{"compound": "ZrN", "space_group": "P63/mmc", "system": "(10-10) surface, 11.0 Å film", "method": "PBEsol", "work function [eV]": 3.39, "expt.": "ZrN (Fm-3m): work function 3.9 eV"}